[r²SCAN] BaAgBi (0001) (P6_3/mmc): work function = 1.34 eV
[r²SCAN] Nb4AlSb2 (I4/mcm), (110) surface: work function = 4.91 eV
[r2SCAN+rVV10] InSn6Te8 (10-14) (R-3): work function = 4.98 eV
[r²SCAN] NaTl-type LiZn (110) (Fd-3m): work function = 3.75 eV
[r²SCAN] Ta5W2 (10-14) (R-3m): work function = 4.09 eV
[r²SCAN] Pd4GeSb (013) (Pnma): work function = 4.60 eV
[r2SCAN+rVV10] AuGeTe (010) (Pca2_1): work function = 4.85 eV
[r²SCAN] La3ZnSi3 (001) (Cmcm): work function = 3.00 eV
[r²SCAN] Lu2Fe3Al (R-3m), (10-17) surface: work function = 3.49 eV
[r²SCAN] PtCu2Zn (221) (P4/mmm): work function = 4.70 eV
[r²SCAN] La5Te3 (010) (Pnma): work function = 2.90 eV
[r²SCAN] Nd3Ni6Ga2 (111) (Im-3m), non-spin-polarized: work function = 3.38 eV
[r²SCAN] Ta2NbB2 (P4/mbm), (210) surface: work function = 4.41 eV
[r²SCAN] Ni2In3 (0001) (P-3m1), non-spin-polarized: work function = 4.28 eV
[r²SCAN] Rh5Al2As (Pbam), (201) surface: work function = 4.79 eV
[r2SCAN+rVV10] ZrTaC2 (10-14) (R-3m): work function = 3.51 eV
[r²SCAN] Zr6O (P2221), (001) surface: work function = 4.13 eV
[r²SCAN] Ti4BeN2 (023) (Cmcm): work function = 3.63 eV
[GGA-PBEsol] Ti5Si4 (301) (Pnma): work function = 3.96 eV
[r²SCAN] Pt4Cu3Si (114) (I4/mmm): work function = 5.21 eV
[r²SCAN] MgPd2Au (I4/mmm), (114) surface: work function = 4.58 eV
[r²SCAN] Zr2Ti3Ge4 (102) (P2_1/c): work function = 4.05 eV
[r2SCAN+rVV10] B2 MgRh (110): work function = 4.40 eV
[GGA-PBEsol] SrRh3P2 (11-3) (C2/m): work function = 3.83 eV
[r2SCAN+rVV10] Bi3Te2Se2 (C2/m), (101) surface: work function = 3.98 eV
[r²SCAN] La2Ni2In (201) (P4/mbm), non-spin-polarized: work function = 2.85 eV
[r²SCAN] HfZrAg2Ga2 (11-20) (P-6m2): work function = 4.43 eV
[r²SCAN] B2 PdAl (211) (Pm-3m): work function = 4.65 eV
[r2SCAN+rVV10] Zr3Si (100) (P4_2/n): work function = 3.58 eV
[r²SCAN] La3AuO (301) (Pnma): work function = 2.68 eV
[r2SCAN+rVV10] IrO2 (P42/mnm), (310) surface: work function = 5.83 eV
[r²SCAN] Ca2Pd6Sb (111) (Fm-3m): work function = 4.31 eV